Within DFT-r2SCAN, Sn(PO4)F (space group Pnma) is found to have a m*_DOS (electrons) of 0.49 mₑ, an effective conduction band density of states (300 K) of 8.6e+18 cm⁻³, an energy separation between the two lowest conduction bands of 1.27 eV, a hole effective mass of 4.8 mₑ, a hole density-of-states effective mass of 9.5 mₑ and a N_V (300 K) of 7.4e+20 cm⁻³.